DFT results

| Crystal | Space group | Case | Functional | Scalar surface stress ½ Tr f (positive if tensile) [N/m] |
|---|---|---|---|---|
| cubic VFeSb (110) surface | - | VFeSb-terminated, with VFeSb beneath | r²SCAN | 0.1 |
| Ir2Al9 | P21/c | (111) surface, ending in Al over Al and 2 Al | r²SCAN | 1.9 |
| rock salt neodymium monophosphide (100) surface | - | NdP-terminated, with NdP beneath | r²SCAN | 1.1 |
| ScFe6Sn6 | P6/mmm | (10-11) surface, ending in 2 Sn over 3 Fe | r²SCAN | 2.1 |
| orthorhombic Sc<sub>2</sub>ZrN (101) surface | Immm | Sc-terminated, with ZrN beneath | r²SCAN | 0.5 |
| trigonal Zr<sub>5</sub>Te<sub>6</sub> (10-10) surface | P-3m1 | Te-terminated, with 2 Te, 2 Zr and Zr beneath | r2SCAN+rVV10 | 0.5 |
| VCoSi | Pnma | (210) surface, ending in Si over V | r²SCAN | 1.5 |
| cubic Fe<sub>2</sub>MoAl (100) surface | Fm-3m | terminated by half a plane of Fe, with MoAl beneath | r²SCAN | 2.9 |